First-principles data

Task: estimate the r²SCAN on HSE06 geometries result for B in an interstitial position in m-hafnium oxide (charge +2, spin 1/2, about C1 symmetry, nucleus: O with 1 B at 1.44 Å and 3 Hf at 2.15 to 2.26 Å, 1.44 Å from the atom with the most spin) (remark: this charge is never the stable one; in a test radical the isotropic part was over 25% off the all-electron value).
Answer: isotropic ¹⁷O hyperfine constant A_iso -39.6 MHz and oxygen-17 anisotropic hyperfine constant b, defined by A∥ = a + 2b -10.9 MHz